* A15 Ti3Ir in Pm-3n: PET-MAD-S 1.6 (machine-learned potential) (remark: without LO-TO splitting) highest-frequency Γ mode without LO–TO splitting 314 1/cm
* ordered Sc0.25In0.75N in Pm-3m, uniaxially strained by -1.2% along [111]: PET-MAD-S 1.6 (machine-learned potential) volume per atom 12.2 Å³ per atom
* TiGe2O6 in C2: PBEsol (remark: without LO-TO splitting) highest-frequency Γ mode without LO–TO splitting 944 1/cm
* TaNbCN in P3m1: PBE (remark: without LO-TO splitting) highest-frequency Γ mode without LO–TO splitting 714 1/cm
* ordered Ge0.5Sn0.5O2 in Cmmm, using the GeTiO4 cell parameters: PBE average high-frequency dielectric constant 4.202, n_avg (long-wavelength limit, mean over directions) 2.050
* In3PAs2 in I-4m2: GFN1-xTB (tight binding) G_VRH 16.87 GPa, Young's modulus E in the Hill approximation 46.09 GPa, C11 84.07 GPa, C12 37.89 GPa, C13 49.69 GPa, C33 73.05 GPa
* HfCo6Ge3Si3 in P-6m2, uniaxially strained by -0.75% along [11-20]: MACE-MPA-0 (machine-learned potential) total energy per atom referenced to zero strain 0.599 meV per atom, σ_uniaxial (tensile > 0) -2.038 GPa
* NaNbO3 in Pm-3m: HSE06 computed band-gap energy 3.05 eV; vs lab value: optical gap = 3.29 eV (cubic, powder, polymerised gel synthesis, UV-visible absorption)